First-principles data

Formula  Space group  System  Functional  Remark  Isotropic component of the tin-119 hyperfine tensor [MHz]  A_dip(¹¹⁹Sn) (A∥ = A_iso + 2A_dip) [MHz]
rutile SnO2  P42/mnm  Mg on Sn's site, charge +1, spin 3/2, about Cs symmetry, nucleus: Sn with 6 O at 2.02 to 2.08 Å, 4.26 Å from the atom with the most spin, mean of 2 alike  r2SCAN on HSE06 geometries  a lower, rearranged state exists; the ground state is unsure; the isotropic part lacks core polarization  13.8  -0.19